First-principles data

Q: What does r²SCAN give for the 12 O atoms (those within 4 Å of the defect) at interstitial H (charge -1; as H on metal; nearest metals In at 1.8 Å, In at 2.9 Å, Zn at 3.3 Å, In at 3.4 Å and Zn at 3.5 Å) in InGaZnO4 in a low-density amorphous state at 5.24 g/cm³ (remark: not checked against measurements; a learned potential made the glass; usually not the lowest form at this charge; without the cell's charged background, about 0.2 eV higher per unit of positive charge)?
A: The mean initial-state O 1s binding-energy shift (relative to the same atoms without the defect) is -0.23 eV.

Task: estimate the r²SCAN result for the 11 O atoms (those within 4 Å of the defect) at an O vacancy (charge 0; the missing O was bonded to 1 In, 1 Ga and 2 Zn; nearest metals Ga at 1.5 Å, Zn at 1.5 Å, Zn at 2.3 Å, In at 2.7 Å and Ga at 3.4 Å) in amorphous mixed oxide of indium, gallium and zinc in the atomic proportions 1:3:2 (remark: not checked against measurements; a learned potential made the glass).
Answer: mean initial-state O 1s binding-energy shift (relative to the same atoms without the defect) 0.02 eV